Calculated properties

1. KTlO2 in R-3m: QSGW with the vertex bandgap Eg (QSGW + vertex) 2.78 eV, vertex-corrected QSGW direct band gap 2.89 eV